Calculated properties

With HISS, we obtain for oxygen interstitial close to the amorphous HfO2/amorphous InGa3Zn2O8 interface (0.4 Å into the amorphous InGa3Zn2O8 from interface 2, bonded to 1 Ga + 1 Hf + 1 O at charge 0, bonded to 1 Ga + 2 Hf + 1 Zn at charge -2) (remark: one site in one model; the same calculation in HSE06 missed its lab check) a Fermi level above the amorphous InGa3Zn2O8 VBM at which charge states 0 and -2 have equal formation energy of 2.50 eV.
With ωB97M-V//ωB97X-D3(BJ), we obtain for the gas-phase dissociative ionization e⁻ + Mg(OiPr)2 → Mg(OiPr) + OiPr⁺ (rearranged) + 2 e⁻ (remark: not checked against measurements) a minimum energy thermochemically required for the reaction at 0 K of 9.69 eV.
With PBEsol on HSE06 geometries, we obtain for Hg_{Mg} in periclase (magnesium oxide) (charge state -1, S = 1/2, approximately Oh symmetry) a total net spin on mercury atoms of 0.26 electrons, a total net spin on magnesium atoms of 0.17 electrons and a total net spin on oxygen atoms of 0.56 electrons.
Calculations on a Ti atom (bonded to 2 N at 2.11 Å, 3 O at 2.15 to 2.25 Å and 1 Ti at 2.89 Å; 2.0 Å from the defect's centre; in the electrode's outer plane that the polarization points towards) at an N vacancy (1.1 Å into the electrode from the electrode's outer plane that the polarization points towards) in a stack of TiN(111)/orthorhombic Hf0.5Zr0.5O2/TiN(111) stack with 5.6 additional O atoms per nm² with r2SCAN ΔSCF (remark: atoms' shifts narrowly missed their lab check; one small model of the interface; the oxide has a head-to-head domain wall) yield a XPS binding-energy shift of Ti 2p from the same atom's defect-free value of -0.33 eV.
With ωB97M-V/SMD//B3LYP-D4, we obtain for the first transition state in the aqueous oxidation of the Ge-Si bond of GeH3-SiH3 (a cluster model of SiGe) by H2O2 with NH3 (3 further explicit waters, etchant at 1 mol/L, its parts already together, multistep oxidation; at this point: Si-O forms) a WBI(Ge–Si_leaving) of 0.97, a charge of the central Ge in Knizia's intrinsic atomic orbital scheme of 0.19 e and an IAO charge q(Si) of the leaving atom of 0.49 e.
Calculations on Mg_{Hf}-Li_{i} in monoclinic hafnium oxide (charge 0, spin 1/2, about C1 symmetry, nucleus: Li with 5 O at 1.85 to 2.18 Å, 1 Mg at 2.35 Å and 2 Hf at 2.74 to 2.78 Å, part of the defect, 2.18 Å from the atom with the most spin) with HSE06 (remark: this charge is never the stable one) yield an a_iso(⁷Li) of -3.37 MHz, a dipolar HFCC A_dip of ⁷Li (A∥ = A_iso + 2A_dip) of 2.59 MHz, a ⁷Li quadrupole coupling constant (QCC) of 0.13 MHz, an atomic spin population (Voronoi partitioning) of 0.002 electrons and a Np↑ − Np↓ in the atom's PAW sphere of -0.001 electrons.
Calculations on As_{O} in wurtzite zinc oxide in P63mc (net spin moment: 0 μB for charge +3, 1 μB for charge +2) with DD-r2SCAN (remark: it has rearranged away from the named sites; the same atoms are lower as another defect; one charge is never the lowest (negative U)) yield a transition level ε(3+/2+) measured from the VBM of 1.63 eV and a transition level ε(3+/2+) measured down from the CBM of 1.72 eV.
Calculations on the Hf–O scission reaction between HF and a water-solvated hafnium silicate cluster (Hf(OH)3-OSi(OH)3) (3 additional explicit water molecules, 1 M etchant, pathway in which the metal first binds the incoming group) with ωB97M-V/SMD//B3LYP-D4 (remark: this method missed its lab check; the metal has fewer neighbors than in many solids, so may react far more easily than its film; the metal may hold too few waters; ωB97M-V's barriers on metals are below measured ones; forms with a further bridge, which can be much lower, were left out) yield a ΔG‡(25 °C, largest rise from reactants or any earlier minimum) of 57.6 kJ/mol and a log10(k_Eyring/s⁻¹) per bond at 25 °C with 1 mol/L etchant of 2.7.
With binary-encounter-Bethe (BEB) theory on G0W0 levels//ωB97X-D3(BJ), we obtain for gaseous 4-NCC6H4NH2 (name: 4-aminobenzonitrile) (remark: not checked against measurements) an electron impact energy at maximum σ_ion of 76 eV.
With r2SCAN, we obtain for an O atom (neighbours Ga at 1.93 Å (which has 4 O), In at 2.20 Å (4 O), In at 2.31 Å (6 O), In at 2.35 Å (6 O); 2.48 Å from the defect) at an O vacancy with one H 3.6 Å away (charge 0; as H on metal; the missing O was bonded to 1 In, 1 Ga and 1 Zn; the metals nearest to the vacant site are In at 1.9 Å, In at 2.0 Å, In at 2.1 Å, In at 3.3 Å and In at 3.8 Å) in a-InGaZnO (In:Ga:Zn = 2:1:2) (remark: not checked against measurements; a learned potential made the glass; this form is never the stable one in HSE06) a one-third of the trace of the ¹⁷O hyperfine tensor of -56.7 MHz, an oxygen-17 principal hyperfine parameter A of smallest magnitude of -46.6 MHz, an intermediate-magnitude ¹⁷O A-tensor principal component of -46.6 MHz and a ¹⁷O hyperfine tensor eigenvalue of greatest magnitude of -77.1 MHz.
Calculations on Ca:Hf0.5Zr0.5O2 in the antipolar Pbca phase, 6.25 cation% Ca, with compensating V_O on 3.12% of O sites (εxx = εyy = -2% referred to the polar phase's (001) plane, this phase's own lowest-energy orientation, one SQS realization, Hf15Zr15Ca2O62) with r2SCAN (remark: not checked against measurements) yield a min(apc, bpc, cpc) of 4.955 Å, a middle pseudocubic lattice parameter of 5.167 Å and a longest pseudocubic lattice constant of 5.281 Å.
With transition-state theory on HSE06-D3(BJ)//r2SCAN+rVV10 with a ωB97M-V cluster correction, we obtain for the reaction GeH3SiH3(g) + H* → SiH3* + GeH4(g) (exchange with a surface group; the molecule's Si atom gives one of its own H atoms to the leaving group, and takes the surface's) at a surface Si atom on hydrogen-covered (111) surface of silicon (simulation box cross-sectional area: 1.15 nm2) (remark: not checked against measurements) a log10 of the number of barrier crossings per second per free site from the gas at 1 Torr and 400 °C of -10.1, a log10 of the number of barrier crossings per second per free site from the gas at 1 Torr and 600 °C of -7.2, a log10 of the number of barrier crossings per second per free site from the gas at 1 Torr and 800 °C of -5.3, a log10 of the number of barrier crossings per second per free site from the gas at 1 Torr and 1000 °C of -4.0, a log10 of the first-order rate constant in s⁻¹ for barrier crossing from the adsorbed state at 400 °C of -1.9 and a log10 of the first-order rate constant in s⁻¹ for barrier crossing from the adsorbed state at 600 °C of 1.4.